Simulation summary

[PET-OMat-S (machine-learned potential)] Na2Sb2Se3S (Pm): formation energy = -0.6 eV/atom
[vdW-DF-C09] Sn3ZrS8 (P3m1, #156) (remark: doubtful: it includes the strain energy of another functional's geometry): formation energy = -0.9 eV/atom
[PBEsol] CoRuMnV (F-43m, #216): formation energy = -0.1 eV/atom
[optPBE-vdW] LaB4C4 (P-6m2): formation energy = -0.2 eV/atom
[r2SCAN] Sr2Pd4ZnSi3 (P-4m2): formation energy = -0.7 eV/atom
[MS-B86bl] GdRuO4 (P21/c) (remark: not the ground state; doubtful: it includes the strain energy of another functional's geometry): formation energy = -1.8 eV/atom
[PBEsol] V4Co5RhPt2 (Cm) (remark: doubtful: it relaxed to a cell whose proportions differ from the given one's by over 8%): formation energy = -0.3 eV/atom
[PBEsol] Ag6SiSO8 (I41/amd): formation energy = -1.0 eV/atom
[HSE06] Sn3Pd2Ni6Sb (Pmm2, #25): formation energy = -0.2 eV/atom
[r2SCAN+D3(BJ)] Sn4HfS9Se (Cm, #8): formation energy = -0.8 eV/atom
[PBEsol] Y6As2P3Bi (C2, #5): formation energy = -1.5 eV/atom
[PBEsol] Ni6Pt2Fe6CoMn (Cm, #8): formation energy = 0.0 eV/atom
[LAK] BaSrSn3O8 (Cm): formation energy = -2.4 eV/atom
[r2SCAN+SOC] Heusler SnCuRh2 (Fm-3m, #225) (remark: doubtful: it includes the strain energy of another functional's geometry): formation energy = -0.4 eV/atom
[PBEsol] HgCd5S3Te2Se (Cm, #8): formation energy = -0.4 eV/atom
[r2SCAN+D3(BJ)] Ti2ZrHf2S10 (C2/m, #12), 2D slab, 1 layer thick: formation energy = -1.7 eV/atom